Computed values

| compound | symmetry | system | theory | remark | result | measured |
|---|---|---|---|---|---|---|
| rhombohedral TiP2Se6 | #146 | - | r2SCANh | - | average volume per atom 27 Å^3/atom | - |
| BiInNbTe5 | P1 | - | r2SCAN+rVV10 | - | mass per unit volume 6.59 g cm⁻³; signed distance to the hull of all other phases (positive above) 26 meV per atom; cohesive energy E_c 3.45 eV atom⁻¹; electronic DOS g(E_F) 0.10 per eV per atom | - |
| trigonal ordered InSe0.5S0.5 | #156 | - | G₀W₀@r2SCAN (with r2SCAN's spin-orbit coupling added) | - | calculated min. direct gap (G0W0, incl. SOC) 2.20 eV; calculated G0W0+SOC direct–fundamental gap difference 0.80 eV | - |
| triclinic SmBiMoO5 | #2 | - | r2SCAN+rVV10 | 4f moments left out | max. atomic moment 1.02 μ_B; μ_0M 0.00 T; magnetic energy difference ΔE = E_other − E_FM (lowest-energy other order) -1 meV per magnetic atom | - |
| monoclinic Tl2MoO6 | #15 | - | r²SCAN | - | formation enthalpy -1.4 eV atom⁻¹ | - |
| InGa3N4 | I-42m | light: 520, lifetime: 1, gap: HSE06, bands: semilocal | AMSET (on r2SCAN's bands) | - | electron drift mobility in the PV cell 2361.5 cm² V⁻¹ s⁻¹; μ_h in the photovoltaic cell 106.8 cm² V⁻¹ s⁻¹ | - |
| rhombohedral CaTiO2 | #166 | double counting: following, bands: r2scan, kelvin: 600 | r2SCAN+DMFT at 600 K | - | fractional character of one magnetic ion type at the poorer band-gap edge from DMFT 0.00 % | - |
| Heusler Ir2MnAl | #225 | - | r²SCAN | - | average volume per atom 14 Å^3/atom | - |
| AlSn2Se5F | Pmm2 | - | r2SCAN+rVV10 | - | formation enthalpy -1.0 eV atom⁻¹ | - |
| LiBe4H4(BH4)5 | I-4 | (211) surface | r²SCAN | perhaps lowered by a distortion | γ_surf 0.1 J/m² | - |
| Y3Fe4Si6 | Cmmm | - | r²SCAN | - | incompressibility 121 GPa | - |
| rhombohedral BaNiAlSi2 | #166 | - | r²SCAN | - | average volume per atom 20 Å^3/atom | - |
| cubic terbium(III) hydride | #223 | - | HSE | 4f levels left out | calculated minimum direct band gap 0.35 eV | - |
| Ni2GaAlS5 | R3m | - | r2SCAN+rVV10 | - | calculated E_g 0.0 eV | - |
| Ca2Cu5Co4AuGe4O24 | P2/m | - | r²SCAN | - | average volume per atom 9 Å^3/atom | - |
| monoclinic NiTi6N7 | #12 | - | r²SCAN | - | incompressibility 286 GPa | - |
| orthorhombic LaBiSnS5 | #58 | - | r2SCAN+rVV10 | - | formation enthalpy -1.1 eV atom⁻¹ | - |
| tetragonal ordered KHg0.5Zn0.5H2(1 0 1) surface | #121 | - | r²SCAN | - | valence band maximum below the vacuum level 4.7 eV | - |
| orthorhombic Li4AgO3 | #47 | - | HSE | - | formation enthalpy -1.4 eV atom⁻¹ | - |
| orthorhombic CoTiW2S6 | #63 | - | r2SCAN+rVV10 | - | mass per unit volume 6.80 g cm⁻³; signed distance to the hull of all other phases (positive above) 46 meV per atom; cohesive energy E_c 5.50 eV atom⁻¹; electronic DOS g(E_F) 0.19 per eV per atom | - |
| PdRu2O4 | P21/c | - | r²SCAN | - | average volume per atom 11 Å^3/atom | - |
| tetragonal ScBN2 | #122 | - | AFQMC on cohesion (against r2SCAN) | - | AFQMC correction to the cohesive energy -0.11 eV atom⁻¹ | - |
| rhombohedral Mn ferrite | #148 | - | r2SCAN+U | - | incompressibility 111 GPa | MnFe2O4 (spinel, Fd-3m): bulk modulus = 185 GPa |
| Ru2Cu3 | P2/m | - | r²SCAN | - | mass per unit volume 10.56 g cm⁻³; signed distance to the hull of all other phases (positive above) 28 meV per atom; cohesive energy E_c 4.83 eV atom⁻¹; electronic DOS g(E_F) 0.51 per eV per atom | - |